RbMgBiBr6 (space group P312, #149) was studied in LDA (remark: doubtful: it relaxed to a cell whose proportions differ from the given one's by over 8%; without LO-TO splitting), where its top optical phonon equals 251 cm-1. CrB-type NbB (space group Cmcm) (+1.6% biaxial strain in the (001) plane) was studied in SevenNet-0 (machine-learned potential) (remark: without LO-TO splitting), where its top optical phonon equals 573 cm-1. Ba3Sc4O9 (space group R3, #146) (fixed Ba3Lu4O9 cell) was studied in r2SCAN (remark: without LO-TO splitting), where its top optical phonon equals 617 cm-1. HgZnSSe (space group R3m, #160) was studied in Stillinger-Weber (force field) (remark: without LO-TO splitting), where its top optical phonon equals 409 cm-1.